First-principles data

Calculations on B on Si's site next to interstitial Fe in diamond cubic Si (space group Fd-3m) (charge +1, spin 2, about Cs symmetry, nucleus: Si with 1 B at 2.17 Å, 3 Si at 2.37 to 2.47 Å and 1 Fe at 2.54 Å, 2.54 Å from the atom with the most spin, mean of 2 alike) with DD-PBE0 on HSE06 geometries (remark: the isotropic part lacks core polarization) yield a Si-29 contact hyperfine constant of -3.24 MHz and an A$_{dip}$(²⁹Si) (A∥ = A$_{iso}$ + 2A_dip) of -2.13 MHz.
Calculations on Mn replacing Si (MnSi) in 4H-SiC (4H polytype, charge -2, spin 5/2, on the hexagonal site of Si, about C3v symmetry, nucleus: Si with 4 C at 1.82 to 1.90 Å, 3.08 Å from the atom with the most spin, mean of 9 alike) with HSE06 (remark: the isotropic part lacks core polarization) yield a Si-29 contact hyperfine constant of -5.63 MHz and an A$_{dip}$(²⁹Si) (A∥ = A$_{iso}$ + 2A_dip) of -0.46 MHz.
Calculations on C on N's site next to interstitial O in β-Si3N4 (space group P63/m) (charge +2, spin 1/2, on the N site with 3 Si at a mean 1.73 Å, about C1 symmetry, nucleus: Si with 4 N at 1.71 to 1.94 Å, 2.79 Å from the atom with the most spin) with HSE06 (remark: the isotropic part lacks core polarization) yield a Si-29 contact hyperfine constant of -56.9 MHz and an A$_{dip}$(²⁹Si) (A∥ = A$_{iso}$ + 2A_dip) of -4.57 MHz.
Calculations on F on O's site next to a vacancy of O in α-quartz SiO2 (space group P3221) (charge 0, spin 1/2, about C1 symmetry, nucleus: Si with 3 O at 1.62 to 1.63 Å and 1 Si at 2.40 Å, 2.4 Å from the atom with the most spin) with DD-PBE0 on HSE06 geometries (remark: the isotropic part lacks core polarization) yield a Si-29 contact hyperfine constant of -244 MHz and an A$_{dip}$(²⁹Si) (A∥ = A$_{iso}$ + 2A_dip) of -12.2 MHz.